## Ru(0001)-(2×2) with 0.25 ML of O in hcp sites, C atom (bonded to 4 C) of intact adsorbed tBuCOOH, coverage 0.99 per nm²
r²SCAN ΔSCF on r²SCAN+rVV10 geometries results
remark: not checked against measurements
initial-state part of the C 1s shift (relative to C bonded to 4 C in gaseous tBuCOOH, after adding the adsorbate-free surface's work function): 0.96 eV